Computed values

intermetallic CoCuAl (P4/nmm, No. 129) was studied in PBEsol, where its volume equals 11.7 Å3/atom. LaBiAl2O6 (Imm2) (-1.5% uniaxial strain along [100]) was studied in r2SCAN (remark: without LO-TO splitting), where its top zone-centre optical mode equals 772 cm⁻¹. Ir2In2B (C2/m) was studied in N12, where its average DOS within approximately ±0.4 eV of the Fermi level equals 0.334 states/eV per atom. stannite-type CuMn2InSe4 (I-42m, No. 121) was studied in PBEsol+SOC, where its maximum local spin moment equals 4.142 μ_B and its maximum absolute m_orb over all atomic sites equals 0.013 μ_B.